First-principles data

Q: What does HSE06 give for the barium palladium phosphide BaPd₂P₄ [#139] (remark: doubtful: it includes the strain energy of another functional's geometry)?
A: The formation enthalpy is -0.8 eV per atom.

Q: What does PBEsol give for Ir₇Rh intermetallic [#225]?
A: The formation enthalpy is 0.0 eV per atom.

Q: What does HSE06 give for the indium antimonide In₇Sb₂ [#162]?
A: The formation enthalpy is 0.1 eV per atom.

Task: estimate the r2SCAN result for Eu2Mg2SiGe [Pmc21].
Answer: formation enthalpy -0.6 eV per atom

Task: estimate the LDA result for NaSrCaInBr₆ [#146] (remark: doubtful: it relaxed to a cell whose proportions differ from the given one's by over 8%).
Answer: formation enthalpy -2.2 eV per atom

Q: What does HSE06 give for LiIrSSe [#160]?
A: The formation enthalpy is -0.7 eV per atom.

Task: estimate the PBEsol result for the magnesium mercury zinc selenide Mg₃Hg₂ZnSe₆ [#156].
Answer: formation enthalpy -0.8 eV per atom

Q: What does PET-OMAD-S (machine-learned potential) give for the magnesium cadmium mercury selenide MgCdHgSe₃ [#8]?
A: The formation enthalpy is -0.7 eV per atom.

Q: What does PBEsol give for the beryllium magnesium zinc telluride BeMgZn₂Te₄ [#111]?
A: The formation enthalpy is -0.5 eV per atom.

Q: What does r2SCAN give for Ga₄AlP₂N₂Sb [#44]?
A: The formation enthalpy is -0.3 eV per atom.

Q: What does PBEsol give for Ba₄N₂HBr [#166]?
A: The formation enthalpy is -1.0 eV per atom.

Task: estimate the LDA result for YCuS2 [P3m1].
Answer: formation enthalpy -1.5 eV per atom

Task: estimate the PET-OMat-S (machine-learned potential) result for CaScAu₂Pb₂ intermetallic [#164].
Answer: formation enthalpy -0.5 eV per atom

Q: What does vdW-DF-cx give for HfTi3Cu2 [P4mm] (remark: doubtful: it includes the strain energy of another functional's geometry)?
A: The formation enthalpy is -0.1 eV per atom.

Q: What does HSE06 give for the calcium tin selenide Ca₂SnSe₃ [#164]?
A: The formation enthalpy is -1.6 eV per atom.

Task: estimate the PBEsol result for HfOsIrAl intermetallic [#216].
Answer: formation enthalpy -0.8 eV per atom

Task: estimate the BEEF-vdW result for the vanadium niobium germanide VNbGe₄ [#12].
Answer: formation enthalpy -0.1 eV per atom

Q: What does r2SCAN give for the vanadium manganese silicide VMnSi₂ [#216] (remark: doubtful)?
A: The formation enthalpy is 0.0 eV per atom.

Q: What does MS-B86bl give for the aluminum gallium vanadium oxide AlGaV₂O₈ [#12]?
A: The formation enthalpy is -2.2 eV per atom.

Task: estimate the HSE06 result for Ca2Ru4Ge2AsP [Amm2].
Answer: formation enthalpy -0.8 eV per atom

Task: estimate the r2SCAN result for the hafnium zirconium titanium nitride HfZrTi₂N₄ [#25].
Answer: formation enthalpy -1.8 eV per atom

Q: What does LDA give for Mg₄La intermetallic [#87]?
A: The formation enthalpy is 0.0 eV per atom.

Task: estimate the PBEsol result for HfTaNb intermetallic [#107].
Answer: formation enthalpy 0.1 eV per atom

Q: What does LDA give for the magnesium cadmium mercury sulfide MgCd₄Hg₃S₈ [#156] (remark: doubtful: it includes the strain energy of another functional's geometry)?
A: The formation enthalpy is -0.6 eV per atom.